| compound | system | functional | remark | result |
|---|---|---|---|---|
| Ge atom dissolved interstitially in amorphous ZrO₂ | Fermi level at mid-gap | HSE06 on r2SCAN geometries | not checked against measurements; a learned potential made the glass | equilibrium charge state 4 e |
| aqueous cleavage of the Si-O bond of SiF-O at a bridgehead of the cage Si(OSiH2O)3SiH (a cluster model of SiO2) by HF | 3 further explicit waters, etchant at 1 mol/L, associative path | ωB97M-V/C-PCM//B3LYP-D4 | this method missed its lab check | Gibbs free energy of activation ΔG‡ at 25 °C for the greatest climb from the reactants or any previously reached minimum 63.7 kJ mol⁻¹; log10 of the Eyring rate constant per bond (s⁻¹) at 25 °C and 1 M etchant 1.6 |